monoclinic Sc2S3 (scandium sesquisulfide) (#15) by r²SCAN → formation enthalpy -2.21 eV/atom [measured: Sc2S3 (Fddd): formation enthalpy -1171.5 kJ/mol (298 K)]
hexagonal ZnGeN2 (zinc germanium nitride) (#194) by PET-OMat-S (machine-learned potential) → formation enthalpy 0.64 eV/atom
Ag2SnSeSTe (Cc) by GGA-PBEsol → formation enthalpy -0.16 eV/atom
trigonal HgYCsBr6 (#149) by GGA-PBEsol → formation enthalpy -1.54 eV/atom